Q: What does transition-state theory on r²SCAN+rVV10 give for H2O adsorbed on a full inhibitor layer of aniline (bound by aniline → C6H6N* + ½ H2; 2.0 per nm²) on clean (0001) facet of Co (A = 1.47 nm², P = 10 Pa) (remark: this method missed its lab check on layers' densities and losses; includes a rearrangement of the surface)?
A: The log10 of the equilibrium fractional coverage by the intact molecule, ignoring reactions (250 °C) is -4.0.